Computed values

InAs, Nb_{In} center, net charge: +1, unpaired electrons: 1 by r²SCAN (remark: the host's gap nearly or wholly closes in this functional; sensitive to a small gap between the defect's levels) -> stretching force constant between niobium and each of its 4 nearest arsenic atoms 7.4 eV/Å²